Calculated properties

Formula  Symmetry  Case  Functional  Remark  Result
Si3N4 on the polar planes of GaN  -  N atom (bonded to 1 H at 1.04 Å, 2 Si at 1.78 to 1.89 Å and 1 Ga at 2.20 Å; 1.5 Å into the amorphous Si3N4 from the interface at the Ga face (0001) of GaN) in a stack  r²SCAN ΔSCF on HSE06 geometries  atoms' shifts narrowly missed their lab check; one small model of the interface; includes this model's interface dipole  nitrogen 1s binding energy minus its average over the interior of the GaN 1.39 eV
monoclinic HfO2  P2_1/c  nearest-neighbor H_i–N_O pair, charge 0, on the O site with 3 Hf at 2.04 to 2.14 Å, atom: N with 1 H at 1.03 Å, 3 Hf at 2.11 to 2.19 Å and 2 O at 2.58 to 2.63 Å, part of the defect  r²SCAN ΔSCF  such values missed their lab check  ΔEB(N 1s) relative to N_O (q = -1) 1.13 eV; initial-state N 1s binding-energy shift with respect to the N_O defect with charge -1 0.57 eV; final-state component of the N 1s CLS (vs. N_O with q = -1) 0.56 eV
β-Si3N4  -  nearest-neighbor H_i–C_N pair, charge 0, on the N site with 3 Si at 1.73 to 1.74 Å, atom: N with 3 Si at 1.72 to 1.74 Å, 2.5 Å from the defect  HSE06 ΔSCF on r²SCAN geometries  such values missed their lab check  N 1s XPS chemical shift vs. the equivalent site in the defect-free crystal -0.10 eV; N 1s XPS chemical shift vs. the mean of all nitrogen sites in the defect-free crystal 0.00 eV
uncovered (0001) face of ruthenium  -  N atom (bonded to 2 C and Si) of intact adsorbed SiH3(NiPr2), coverage 0.99 × 10¹⁴ cm⁻²  r²SCAN ΔSCF on r²SCAN+rVV10 geometries  not checked against measurements; at best metastable, as a reacted form is lower  N 1s XPS chemical shift vs. N bonded to 2 C and Si in the free SiH3(NiPr2) molecule, corrected by adding the work function of the surface without the adsorbate -0.36 eV; initial-state part of the N 1s shift (relative to N bonded to 2 C and Si in gaseous SiH3(NiPr2), after adding the adsorbate-free surface's work function) 1.67 eV; final-state (screening) part of the N 1s shift (relative to N bonded to 2 C and Si in gaseous SiH3(NiPr2), after adding the adsorbate-free surface's work function) -2.03 eV
hexagonal GaN  -  Ru_Ga, charge +1, atom: N with 1 Ru at 1.95 Å and 3 Ga at 1.98 to 1.99 Å, 1.9 Å from the defect  r²SCAN ΔSCF  such values missed their lab check  N 1s core-level binding energy shift from the defect-free crystal 0.82 eV; initial-state component of the nitrogen 1s XPS chemical shift, referenced to the defect-free host 1.15 eV; ΔEB(N 1s) due to final-state effects (vs. the pristine host) -0.33 eV
dried amorphous SiO2, with strained, exposed Si and 1.4 free OH per nm²  -  N atom (in C3H8N; bonded to 2 C, and to Si of the surface) of reacted Hf(NEtMe)4 (split into C6H16HfN2 (on O and Si) and 2 × C3H8N (on Si)), coverage 0.69 per nm²  PBEsol ΔSCF on r²SCAN+rVV10 geometries  not checked against measurements; one small patch, and a learned potential made the glass; the surface is metastable, as it has a lower form; other products may be lower  ΔBE(N 1s) relative to N bonded to 2 C and 1 Hf in Hf(NEtMe)4(g) 1.00 eV
c-Si  -  nearest-neighbor N_i–Sb_Si pair, charge 0, atom: N with 3 Si at 1.71 to 1.79 Å, part of the defect  HSE06 ΔSCF on r²SCAN geometries  such values missed their lab check; one k-point can split like atoms by about 0.3 eV  ΔEB(N 1s) relative to N_Si (q = -1) -0.63 eV
clean TiN(100) surface  -  N atom (bonded to O, and to Ti of the surface) of intact adsorbed NO, coverage 0.86 × 10¹⁴ cm⁻²  r²SCAN ΔSCF on r²SCAN+rVV10 geometries  not checked against measurements  XPS chemical shift of N 1s vs. N bonded to 3 H in NH3(g) (adsorbate-free surface work function added) -5.78 eV; N 1s binding-energy shift excluding final-state relaxation, with the pre-adsorption surface work function added (reference: N bonded to 3 H in gas-phase NH3) 0.01 eV; screening contribution to the N 1s binding energy shift with respect to N bound to 3 H in gaseous NH3, with the work function of the adsorbate-free surface added -5.79 eV
wurtzite AlN  P6_3mc  nearest-neighbor v_N–B_Al pair, charge +3, atom: N with 1 B at 1.53 Å and 3 Al at 1.97 to 1.98 Å, 1.5 Å from the defect  r²SCAN ΔSCF  such values missed their lab check  N 1s core-level binding energy shift from the defect-free crystal 2.10 eV; initial-state component of the nitrogen 1s XPS chemical shift, referenced to the defect-free host 2.19 eV; ΔEB(N 1s) due to final-state effects (vs. the pristine host) -0.09 eV
SiO2 on Si3N4  -  N atom (bonded to 4 Si at 1.76 to 1.98 Å; 1.9 Å from the defect's centre; 3.5 Å into the amorphous Si3N4 from the interface) at a Si dangling bond (backed by two N and one O) (charge +1; 1.9 Å into the amorphous Si3N4 from the interface) in a stack  PBEsol ΔSCF on HSE06 geometries  atoms' shifts narrowly missed their lab check; one small model of the interface  N 1s BE shift vs. the same atom without the defect 1.69 eV; N 1s chemical shift due to initial-state effects, relative to the same atom in the defect-free system 2.03 eV; ΔEB^final(N 1s), screening term only, vs. the same atom without the defect -0.34 eV
clean Si-Co-Si trilayer-terminated CoSi2(111)  -  N atom (bonded to N) of intact adsorbed N2, coverage 0.91 × 10¹⁴ cm⁻²  PBEsol ΔSCF on r²SCAN+rVV10 geometries  not checked against measurements  N 1s core-electron binding energy shift (ΔCEBE) from N-bound N in N2 vapor, vacuum-referenced by adding the adsorbate-free surface's work function -5.88 eV
nitrided SiO2/Si(001)  -  N atom (bonded to 3 Si at 1.75 to 1.78 Å; 3.4 Å from the defect's centre; 2.1 Å into the amorphous SiO2 from the interface) at a Si dangling bond (backed by three Si, a centre of the Pb family) (charge 0; spin moment 1 μB; 1.0 Å into the Si from the interface) in a stack  PBEsol ΔSCF on HSE06 geometries  atoms' shifts narrowly missed their lab check; one small model of the interface; the mean of any spin-split line  N 1s BE shift vs. the same atom without the defect -0.01 eV
pseudomorphic Al0.25Ga0.75N/GaN(0001)  -  N atom (bonded to 1 H at 1.00 Å, 1 Al at 1.91 Å and 2 Ga at 1.97 Å; bonded to the added H; 3.9 Å into the Al0.25Ga0.75N from the interface at the N face (000-1) of GaN) at interstitial H (charge +1; 4.9 Å into the Al0.25Ga0.75N from the interface at the N face (000-1) of GaN) in a stack  HSE06 ΔSCF  atoms' shifts narrowly missed their lab check; one small model of the interface; the alloy is an ordered stand-in  N 1s BE shift vs. the same atom without the defect 1.30 eV
α-Al2O3  -  nearest-neighbor Si_Al–N_O pair, charge 0, atom: N with 1 Si at 1.72 Å and 3 Al at 1.86 to 1.96 Å, part of the defect  r²SCAN ΔSCF  such values missed their lab check  ΔEB(N 1s) relative to N_O (q = -1) 1.24 eV; initial-state N 1s binding-energy shift with respect to the N_O defect with charge -1 1.26 eV; final-state component of the N 1s CLS (vs. N_O with q = -1) -0.02 eV
Si3N4 on the polar planes of Al0.25Ga0.75N  -  N atom (bonded to 3 Si at 1.61 to 1.73 Å; 3.4 Å from the defect's centre; 5.6 Å into the amorphous Si3N4 from the interface at the N face (000-1) of Al0.25Ga0.75N) at an N vacancy (charge 0; spin moment 1 μB; 3.4 Å into the amorphous Si3N4 from the interface at the metal face (0001) of Al0.25Ga0.75N) in a stack  PBEsol ΔSCF on HSE06 geometries  atoms' shifts narrowly missed their lab check; one small model of the interface; the mean of any spin-split line  N 1s BE shift vs. the same atom without the defect -0.54 eV
uncovered (111) face of palladium  -  N atom (in C2H6N; bonded to 2 C, and to 2 Pd of the surface) of the adsorbed product of the step SiMe3(NMe2) → SiMe3* + NMe2*, coverage 0.95 × 10¹⁴ cm⁻²  PBEsol ΔSCF on r²SCAN+rVV10 geometries  not checked against measurements; the product may have lower forms  N 1s binding energy plus the adsorbate-free surface's work function, minus the 1s binding energy of N bonded to 2 C and one Si in gas-phase Me3SiNMe2 -0.29 eV
SiO2 on the polar planes of GaN  -  N atom (bonded to 4 Ga at 1.92 to 1.98 Å; 0.7 Å into the GaN from the interface at the N face (000-1) of GaN) in a stack  PBEsol ΔSCF on HSE06 geometries  atoms' shifts narrowly missed their lab check; one small model of the interface  nitrogen 1s binding energy minus its average over the interior of the GaN -0.02 eV; initial-state N 1s CLS (vs. GaN interior average) -0.20 eV; final-state contribution to the N 1s core-level shift relative to the mean line inside the GaN 0.18 eV
a-InGaZnO4 functionalized with OH at 6.9 groups/nm²  -  N atom (bonded to H and 2 C, and to Ga of the surface; donating an H bond to O) of intact adsorbed HNMe2, coverage 0.86 × 10¹⁴ cm⁻²  r²SCAN ΔSCF on r²SCAN+rVV10 geometries  not checked against measurements; one small patch, and a learned potential made the glass; the surface is metastable, as it has a lower form  core-level N 1s binding-energy shift (relative to N bonded to H and 2 C in gaseous HNMe2) 0.17 eV; initial-state part of the N 1s shift (relative to N bonded to H and 2 C in gaseous HNMe2) 1.93 eV; final-state (screening) part of the N 1s shift (relative to N bonded to H and 2 C in gaseous HNMe2) -1.76 eV
rutile SnO2  P4_2/mnm  nearest-neighbor N_O–F_O pair, charge 0, atom: N with 3 Sn at 2.00 to 2.03 Å, part of the defect  r²SCAN ΔSCF  such values missed their lab check  ΔEB(N 1s) relative to N_O (q = -1) 0.78 eV; initial-state N 1s binding-energy shift with respect to the N_O defect with charge -1 0.76 eV; final-state component of the N 1s CLS (vs. N_O with q = -1) 0.02 eV
bare Mo(110)  -  N atom (bonded to 2 C and Sn, and to Mo of the surface; one of 2 alike) of intact adsorbed Sn(NMe2)4, coverage 0.89 per nm²  RPBE ΔSCF on r²SCAN+rVV10 geometries  not checked against measurements; at best metastable, as a reacted form is lower  N 1s binding energy shift with respect to N bound to 2 C and one Sn in gas-phase TDMASn after adding the work function of the adsorbate-free surface -0.80 eV
amorphous HfO2 between TiN(001) electrodes with 5.2 more O per nm²  -  N atom (bonded to 5 Ti at 2.08 to 2.13 Å; 3.2 Å from the defect's centre; in the electrode's outer plane) at Cl on O's site (2.3 Å into the amorphous HfO2 from the electrode's outer plane) in a stack  LAK ΔSCF on r²SCAN geometries  atoms' shifts narrowly missed their lab check; one small model of the interface; the stack has a lower, rebuilt form  N 1s BE shift vs. the same atom without the defect 0.12 eV
rutile GeO2  -  nearest-neighbor v_O–N_O pair, charge +1, atom: N with 3 Ge at 1.79 to 1.93 Å, part of the defect  r²SCAN ΔSCF  such values missed their lab check  ΔEB(N 1s) relative to N_O (q = -1) 1.52 eV; initial-state N 1s binding-energy shift with respect to the N_O defect with charge -1 1.62 eV; final-state component of the N 1s CLS (vs. N_O with q = -1) -0.10 eV
clean (-111)-oriented monoclinic ZrO2 surface  -  N atom (in C9H24HfN3; bonded to 2 C and Hf) of the adsorbed product of the step Hf(NEtMe)4 → Hf(NEtMe)3* + NEtMe*, coverage 0.75 × 10¹⁴ cm⁻²  HSE06 ΔSCF on r²SCAN+rVV10 geometries  not checked against measurements; the product may have lower forms  ΔBE(N 1s) relative to N bonded to 2 C and 1 Hf in Hf(NEtMe)4(g) 0.04 eV
uncovered (110) face of tungsten  -  N atom (in C2H6N; bonded to 2 C, and to 2 W of the surface) of the adsorbed product of the step Ti(NMe2)4 → Ti(NMe2)3* + NMe2*, coverage 0.88 × 10¹⁴ cm⁻²  r²SCAN ΔSCF on r²SCAN+rVV10 geometries  not checked against measurements; the product may have lower forms  Fermi-referenced N 1s BE plus the adsorbate-free surface's work function, minus the 1s BE of nitrogen bonded to 2 C and Ti in gas-phase TDMAT 0.69 eV; initial-state part of the N 1s shift (relative to N bonded to 2 C and Ti in gaseous Ti(NMe2)4, after adding the adsorbate-free surface's work function) 2.83 eV; final-state (screening) part of the N 1s shift (relative to N bonded to 2 C and Ti in gaseous Ti(NMe2)4, after adding the adsorbate-free surface's work function) -2.14 eV